First-principles data

We ran r2SCAN on Ca2Mn2O2SeS in Cm, No. 8 and found that its ΔEf is -2.16 eV/atom. We ran r2SCAN on LiY2AgSe4 in P2/m and found that its ΔEf is -1.68 eV/atom. We ran r2SCAN+rVV10 on RbMg2Cl5 in Cmcm, No. 63 and found that its ΔEf is -2.23 eV/atom. When SrMg6Zn6 in Immm, No. 71 is calculated with r2SCAN, the ΔEf is -0.14 eV/atom. We ran r2SCAN+rVV10 on KAgThS3 in Cmcm, No. 63 and found that its ΔEf is -1.62 eV/atom. We ran r2SCAN+rVV10 on Tl4Pm3HoS8 in R-3m, No. 166 and found that its ΔEf is -1.70 eV/atom. When TlCu3Te3 in R-3, No. 148 is calculated with r2SCAN+rVV10, the ΔEf is -0.11 eV/atom. When Ca6Au5 in Immm is calculated with r2SCAN, the ΔEf is -0.75 eV/atom. We ran r2SCAN on Pd6CuTe in C2/m, No. 12 and found that its ΔEf is -0.16 eV/atom. When MnNiP6 in C2/m, No. 12 is calculated with r2SCAN, the ΔEf is -0.34 eV/atom. We ran r2SCAN+U on Co6OF11 in P1, No. 1 and found that its ΔEf is -2.23 eV/atom. We ran r2SCAN+U on CuNi2IrO6 in P1, No. 1 and found that its ΔEf is -0.95 eV/atom. When At2Cl in C2, No. 5 is calculated with r2SCAN+rVV10, the ΔEf is -0.21 eV/atom. When HfV2Ru5B2 in P4/mbm is calculated with r2SCAN, the ΔEf is -0.38 eV/atom. We ran r2SCAN on Ca3ScHf2As6 in C2/m, No. 12 and found that its ΔEf is -1.37 eV/atom. We ran r2SCAN+rVV10 on BaCr2Se4 in Pmmn and found that its ΔEf is -1.29 eV/atom.